DFT results

[vdW-DF3-opt2] trigonal KTlHfF6 (#149): ΔHf = -3.27 eV atom⁻¹
[DFT-r2SCAN] monoclinic Ba6S5 (#12): ΔHf = -2.19 eV atom⁻¹
[DFT-r2SCAN] rhombohedral Ge4C (#160): ΔHf = 0.49 eV atom⁻¹
[r²SCAN+D3(BJ)] rhombohedral MgZn6O7 (#160) (remark: doubtful: it includes the strain energy of another functional's geometry): ΔHf = -1.81 eV atom⁻¹
[DFT (LDA)] rhombohedral MgY2SnO6 (#148): ΔHf = -3.11 eV atom⁻¹
[MS2] kyawthuite (SbBiO4) (remark: doubtful: it includes the strain energy of another functional's geometry): ΔHf = -1.52 eV atom⁻¹
[DFT-PBEsol] TiV2O4 (Imma): ΔHf = -2.38 eV atom⁻¹
[DFT-PBEsol] InPt2Te3 (P-3m1): ΔHf = -0.24 eV atom⁻¹
[DFT-PBEsol] cubic ZnRhCuSi (#216): ΔHf = -0.18 eV atom⁻¹
[RPA@r²SCAN] cubic YZrIn4 (#216): ΔHf = -0.28 eV atom⁻¹
[mBEEF] rhombohedral BaIrNiCu (#160): ΔHf = -0.11 eV atom⁻¹
[r²SCAN+D3(BJ)-ATM] tetragonal Cs3TlCl4 (#139): ΔHf = -2.01 eV atom⁻¹
[DFT-PBEsol] MgSnO3 (C2/m): ΔHf = -2.14 eV atom⁻¹
[MACE-MPA-0 (machine-learned potential)] trigonal Au9InSb2 (#164): ΔHf = 0.00 eV atom⁻¹
[rVV10] Hf2Mo2SSe5Te2 (Pm): ΔHf = -0.70 eV atom⁻¹
[DFT-r2SCAN] Pb4SSeTe2 (R-3m): ΔHf = -0.58 eV atom⁻¹
[DFT-r2SCAN] tetragonal K2CsSbO4 (#82): ΔHf = -1.65 eV atom⁻¹
[DFT-PBEsol] tetragonal HfPtPd2 (#123): ΔHf = -0.97 eV atom⁻¹
[r²SCAN+rVV10] monoclinic SrPbCdO2ICl (#8): ΔHf = -1.85 eV atom⁻¹
[DFT-HSE06] trigonal HgPd2Cu3 (#164): ΔHf = -0.18 eV atom⁻¹
[SCAN+rVV10] tetragonal Y2TiAlC (#123): ΔHf = -0.50 eV atom⁻¹
[DFT-r2SCAN] rhombohedral Ga4PAs2Sb (#160): ΔHf = -0.37 eV atom⁻¹
[DFT-PBEsol] rhombohedral MgScCuAg3 (#160): ΔHf = -0.15 eV atom⁻¹
[PET-MAD-S 1.6 (machine-learned potential)] Ta3C2Si (P63/mmc): ΔHf = -0.66 eV atom⁻¹